Task: estimate the PET-MAD-S 1.6 (machine-learned potential) result for monoclinic LiCuP2 (C2/m, #12) (remark: without LO-TO splitting).
Answer: highest zone-center phonon frequency 482 cm-1

Task: estimate the AM05 result for orthorhombic Cu9Sn2Rh (Immm, #71).
Answer: formation energy 0.04 eV/atom